compound	space group	functional	sizes of spin moments (with spin-orbit coupling, Hf) [μB]
Y7Hf	Fm-3m	DFT-r2SCAN	0.88